At the r2SCAN with semicore states level, an O atom (bonded to 2 In and 1 Zn at 1.93 to 2.06 Å) in amorphous InGaZnO4 of low density (5.53 g/cm³) (defect-free, quenched sample 6) (remark: such values missed their lab check; a learned potential made the glass) shows a ¹⁷O QCC (C_Q) of 5.35 MHz.